| crystal | symmetry | functional | result |
|---|---|---|---|
| K4Mo2O6S2·3H2O | C2/c | r2SCAN | root-mean-square displacement of oxygen atoms along a at 298 K 0.176 angstrom; square root of the b-axis mean-square displacement of O at 298 K 0.177 angstrom; rms thermal displacement of O atoms parallel to c at 298 K 0.180 angstrom; root-mean-square displacement of hydrogen atoms along a at 298 K 0.214 angstrom; square root of the b-axis mean-square displacement of H at 298 K 0.217 angstrom; rms thermal displacement of H atoms parallel to c at 298 K 0.220 angstrom |
| β-K2SO4-type Cs2SeO4 | Pnma | r2SCAN | root-mean-square displacement of cesium atoms along a at 298 K 0.147 angstrom; square root of the b-axis mean-square displacement of Cs at 298 K 0.152 angstrom; rms thermal displacement of Cs atoms parallel to c at 298 K 0.149 angstrom; root-mean-square displacement of selenium atoms along a at 298 K 0.120 angstrom; square root of the b-axis mean-square displacement of Se at 298 K 0.125 angstrom; rms thermal displacement of Se atoms parallel to c at 298 K 0.120 angstrom |
| CsSnSe2S | P-1 | r²SCAN+rVV10 | root-mean-square displacement of selenium atoms along a at 298 K 0.135 angstrom; square root of the b-axis mean-square displacement of Se at 298 K 0.153 angstrom; rms thermal displacement of Se atoms parallel to c at 298 K 0.173 angstrom; root-mean-square displacement of sulfur atoms along a at 298 K 0.117 angstrom; square root of the b-axis mean-square displacement of S at 298 K 0.137 angstrom; rms thermal displacement of S atoms parallel to c at 298 K 0.190 angstrom |
| ZnMnP2O7 | P21/c | r²SCAN+U | root-mean-square displacement of zinc atoms along a at 298 K 0.078 angstrom; square root of the b-axis mean-square displacement of Zn at 298 K 0.074 angstrom; rms thermal displacement of Zn atoms parallel to c at 298 K 0.093 angstrom; root-mean-square displacement of manganese atoms along a at 298 K 0.081 angstrom; square root of the b-axis mean-square displacement of Mn at 298 K 0.075 angstrom; rms thermal displacement of Mn atoms parallel to c at 298 K 0.093 angstrom |
| NaHF2 | Pnnm | r2SCAN | root-mean-square displacement of sodium atoms along a at 298 K 0.134 angstrom; square root of the b-axis mean-square displacement of Na at 298 K 0.133 angstrom; rms thermal displacement of Na atoms parallel to c at 298 K 0.136 angstrom; root-mean-square displacement of hydrogen atoms along a at 298 K 0.162 angstrom; square root of the b-axis mean-square displacement of H at 298 K 0.166 angstrom; rms thermal displacement of H atoms parallel to c at 298 K 0.172 angstrom |
| BaMg2F6 | P4/mmm | r2SCAN | rms thermal displacement of Ba atoms parallel to c at 298 K 0.092 angstrom; root mean square atomic displacement (Ba, ⊥ c, 298 K) 0.079 angstrom; rms thermal displacement of Mg atoms parallel to c at 298 K 0.098 angstrom; root mean square atomic displacement (Mg, ⊥ c, 298 K) 0.083 angstrom; rms thermal displacement of F atoms parallel to c at 298 K 0.113 angstrom; root mean square atomic displacement (F, ⊥ c, 298 K) 0.110 angstrom |
| La2Co2O5 | Pnma | r²SCAN+U | root-mean-square displacement of lanthanum atoms along a at 298 K 0.115 angstrom; square root of the b-axis mean-square displacement of La at 298 K 0.084 angstrom; rms thermal displacement of La atoms parallel to c at 298 K 0.094 angstrom; root-mean-square displacement of cobalt atoms along a at 298 K 0.094 angstrom; square root of the b-axis mean-square displacement of Co at 298 K 0.090 angstrom; rms thermal displacement of Co atoms parallel to c at 298 K 0.081 angstrom |
| Sr3CoON2 | P4/mmm | r2SCAN | rms thermal displacement of N atoms parallel to c at 298 K 0.079 angstrom; root mean square atomic displacement (N, ⊥ c, 298 K) 0.092 angstrom |
| Ca3MgO4 | Cmmm | r2SCAN | root-mean-square displacement of oxygen atoms along a at 298 K 0.077 angstrom; square root of the b-axis mean-square displacement of O at 298 K 0.079 angstrom; rms thermal displacement of O atoms parallel to c at 298 K 0.079 angstrom |
| La2Zn2SbAsO2 | P4mm | r2SCAN | rms thermal displacement of La atoms parallel to c at 298 K 0.093 angstrom; root mean square atomic displacement (La, ⊥ c, 298 K) 0.078 angstrom; rms thermal displacement of Zn atoms parallel to c at 298 K 0.122 angstrom; root mean square atomic displacement (Zn, ⊥ c, 298 K) 0.111 angstrom; rms thermal displacement of Sb atoms parallel to c at 298 K 0.092 angstrom; root mean square atomic displacement (Sb, ⊥ c, 298 K) 0.103 angstrom |
| Ca2CrNbO6 | P2_1/c | r²SCAN+U | root-mean-square displacement of calcium atoms along a at 298 K 0.080 angstrom; square root of the b-axis mean-square displacement of Ca at 298 K 0.080 angstrom; rms thermal displacement of Ca atoms parallel to c at 298 K 0.082 angstrom; root-mean-square displacement of chromium atoms along a at 298 K 0.053 angstrom; square root of the b-axis mean-square displacement of Cr at 298 K 0.053 angstrom; rms thermal displacement of Cr atoms parallel to c at 298 K 0.053 angstrom |
| CuMoO4 | P-1 | r2SCAN | root-mean-square displacement of oxygen atoms along a at 298 K 0.107 angstrom; square root of the b-axis mean-square displacement of O at 298 K 0.096 angstrom; rms thermal displacement of O atoms parallel to c at 298 K 0.093 angstrom |
| TaW3 | Cmcm | r2SCAN | root-mean-square displacement of tantalum atoms along a at 298 K 0.048 angstrom; square root of the b-axis mean-square displacement of Ta at 298 K 0.047 angstrom; rms thermal displacement of Ta atoms parallel to c at 298 K 0.047 angstrom; root-mean-square displacement of tungsten atoms along a at 298 K 0.047 angstrom; square root of the b-axis mean-square displacement of W at 298 K 0.047 angstrom; rms thermal displacement of W atoms parallel to c at 298 K 0.047 angstrom |
| Pb3(IO3)2Cl4 | C2/c | r2SCAN | root-mean-square displacement of chlorine atoms along a at 298 K 0.141 angstrom; square root of the b-axis mean-square displacement of Cl at 298 K 0.155 angstrom; rms thermal displacement of Cl atoms parallel to c at 298 K 0.149 angstrom; root-mean-square displacement of oxygen atoms along a at 298 K 0.147 angstrom; square root of the b-axis mean-square displacement of O at 298 K 0.136 angstrom; rms thermal displacement of O atoms parallel to c at 298 K 0.148 angstrom |
| SrPdIrO6 | P-31c | r2SCAN | rms thermal displacement of O atoms parallel to c at 298 K 0.106 angstrom; root mean square atomic displacement (O, ⊥ c, 298 K) 0.089 angstrom |
| antiperovskite Ca3PN | Pnma | r2SCAN | root-mean-square displacement of calcium atoms along a at 298 K 0.102 angstrom; square root of the b-axis mean-square displacement of Ca at 298 K 0.100 angstrom; rms thermal displacement of Ca atoms parallel to c at 298 K 0.101 angstrom; root-mean-square displacement of phosphorus atoms along a at 298 K 0.106 angstrom; square root of the b-axis mean-square displacement of P at 298 K 0.100 angstrom; rms thermal displacement of P atoms parallel to c at 298 K 0.105 angstrom |